First-principles data

Bi<sub>2</sub>PdSr (space group P2<sub>1</sub>/m) (treated as non-magnetic) was studied in DFT-r2SCAN, where its calculated density equals 8.83 g/cm^3, its cohesive energy equals 3.27 eV/atom and its DOS(E<sub>F</sub>) equals 0.461 per eV per atom.
Al<sub>3</sub>MgGeN<sub>5</sub> (space group R3m) was studied in DFT-r2SCAN, where its calculated density equals 2.97 g/cm^3, its decomposition energy (negative if stable) equals 210 meV/atom and its cohesive energy equals 5.09 eV/atom.
Within r2SCAN+U+rVV10, WOCl<sub>2</sub> (space group C2/m) is found to have a calculated density of 5.67 g/cm^3 and a DOS(E<sub>F</sub>) of 0.11 per eV per atom. In experiments on WOCl2 (monoclinic), the density is 5.92 g/cm³.
Within DFT-r2SCAN, MgLiCsH<sub>4</sub> (space group P6<sub>3</sub>) is found to have a calculated density of 2.13 g/cm^3, a decomposition energy (negative if stable) of 46 meV/atom and a cohesive energy of 2.23 eV/atom.
Ru<sub>2</sub>SrO<sub>4</sub> (space group Pnma) was studied in DFT-r2SCAN, where its calculated density equals 7.28 g/cm^3, its decomposition energy (negative if stable) equals 133 meV/atom and its cohesive energy equals 5.27 eV/atom.
Within r2SCAN+rVV10, Bi<sub>3</sub>Ni<sub>3</sub>Ti<sub>2</sub> (space group Fdd2) is found to have a calculated density of 9.37 g/cm^3, a decomposition energy (negative if stable) of 60 meV/atom, a cohesive energy of 4.28 eV/atom and a DOS(E<sub>F</sub>) of 0.46 per eV per atom.
Within r2SCAN+rVV10, AlCdSbSe (space group R3m) is found to have a calculated density of 4.93 g/cm^3, a decomposition energy (negative if stable) of -15 meV/atom and a cohesive energy of 3.16 eV/atom.
Within r2SCAN+rVV10, CuAu2TiSe4 (space group P-42m) is found to have a calculated density of 6.89 g/cm^3, a decomposition energy (negative if stable) of 107 meV/atom, a cohesive energy of 3.89 eV/atom and a DOS(E<sub>F</sub>) of 0.84 per eV per atom.
Within DFT-r2SCAN, LaBaO<sub>2</sub> (space group P-3m1) is found to have a calculated density of 5.72 g/cm^3, a decomposition energy (negative if stable) of 85 meV/atom, a cohesive energy of 5.83 eV/atom and a DOS(E<sub>F</sub>) of 0.26 per eV per atom.
CuY<sub>3</sub>O<sub>5</sub> (space group R-3) was studied in DFT-r2SCAN, where its calculated density equals 4.35 g/cm^3, its decomposition energy (negative if stable) equals 125 meV/atom and its cohesive energy equals 6.57 eV/atom.
Within DFT-r2SCAN, Y<sub>3</sub>B (space group Cmcm) is found to have a calculated density of 4.51 g/cm^3, a decomposition energy (negative if stable) of 96 meV/atom, a cohesive energy of 4.78 eV/atom and a DOS(E<sub>F</sub>) of 0.98 per eV per atom.
Ga<sub>2</sub>Zn<sub>2</sub>O<sub>5</sub> (space group C222<sub>1</sub>) was studied in DFT-r2SCAN, where its calculated density equals 6.08 g/cm^3, its decomposition energy (negative if stable) equals 60 meV/atom and its cohesive energy equals 4.41 eV/atom.